First-principles data

| compound | space group | system | method | result |
|---|---|---|---|---|
| CaLaRu₂Sn₂ | P4mm | +4.5% biaxial strain parallel to (001) | DFT-HSE06 | lowest zone-center optical phonon frequency (negative if imaginary) 72.70 cm-1 |
| NaScS2 | R3m | - | DFT-PBEsol | lowest zone-center optical phonon frequency (negative if imaginary) 124.6 cm-1; average high-frequency dielectric constant 6.276; mean long-wavelength refractive index 2.505; linear birefringence (e-ray index minus o-ray index) -0.457 |
| PtTe₅ | Cmmm | 1.5 GPa | r2SCAN+rVV10 | lowest zone-center optical phonon frequency (negative if imaginary) 28.22 cm-1 |
| Sc₂ZrPdPt₂ | C2/c | +1% biaxial strain parallel to (001) | DFT-r2SCAN | lowest zone-center optical phonon frequency (negative if imaginary) -53.70 cm-1 |
| Ag₃AlGa₂O₆ | C2/m | -1% uniaxial deformation along [001] | DFT-r2SCAN | lowest zone-center optical phonon frequency (negative if imaginary) 83.33 cm-1; average high-frequency dielectric constant 5.462; mean long-wavelength refractive index 2.337 |
| delta-AuSn | P6₃/mmc | +1% uniaxial deformation along [11̄00] | HISS | lowest zone-center optical phonon frequency (negative if imaginary) 51.84 cm-1 |
| MgPb₂Zn₂Se₅ | I4̄m2 | - | DFT-r2SCAN | lowest zone-center optical phonon frequency (negative if imaginary) -37.88 cm-1 |
| Na₂CdS₂ | P3m1 | - | PET-OMAD-S (machine-learned potential) | lowest zone-center optical phonon frequency (negative if imaginary) 88.33 cm-1; average lattice thermal conductivity at 300 K 1.451 W/(m K); basal-plane (⊥ c) lattice thermal conductivity at T = 300 K 1.701 W/(m K); c-axis lattice thermal conductivity at 300 K 0.951 W/(m K); isotropic average of the lattice thermal conductivity tensor at 300 K in the absence of isotopic disorder 1.458 W/(m K) |